First-principles data

amorphous silicon boron calcium oxide (Si$_{0.71}$B$_{0.21}$Ca$_{0.08}$O$_{1.815}$) by r2SCAN+rVV10 (remark: a learned potential made the glass; the cells have voids) => constant-volume specific heat (harmonic approximation, 500 K) 0.996 kJ/(kg K), constant-volume specific heat (harmonic approximation, 600 K) 1.07 kJ/(kg K)
amorphous Co-B-Cr (20 at.% B and 5 at.% Cr, balance Co) by r2SCAN (remark: a learned potential made the glass) => constant-volume specific heat (harmonic approximation, 100 K) 0.224 kJ/(kg K), constant-volume specific heat (harmonic approximation, 150 K) 0.319 kJ/(kg K), constant-volume specific heat (harmonic approximation, 200 K) 0.377 kJ/(kg K), constant-volume specific heat (harmonic approximation, 250 K) 0.413 kJ/(kg K), constant-volume specific heat (harmonic approximation, 300 K) 0.438 kJ/(kg K), constant-volume specific heat (harmonic approximation, 400 K) 0.466 kJ/(kg K)
amorphous hafnium zirconium aluminum oxide (Hf$_{0.68}$Zr$_{0.23}$Al$_{0.09}$O$_{1.955}$) by r2SCAN+rVV10 (remark: a learned potential made the glass) => constant-volume specific heat (harmonic approximation, 100 K) 0.126 kJ/(kg K), constant-volume specific heat (harmonic approximation, 150 K) 0.192 kJ/(kg K), constant-volume specific heat (harmonic approximation, 200 K) 0.245 kJ/(kg K), constant-volume specific heat (harmonic approximation, 250 K) 0.284 kJ/(kg K), constant-volume specific heat (harmonic approximation, 300 K) 0.314 kJ/(kg K), constant-volume specific heat (harmonic approximation, 400 K) 0.351 kJ/(kg K)
amorphous Ni57Zn43 by r2SCAN (remark: a learned potential made the glass; some cells are partly ordered) => constant-volume specific heat (harmonic approximation, 500 K) 0.395 kJ/(kg K), constant-volume specific heat (harmonic approximation, 600 K) 0.398 kJ/(kg K)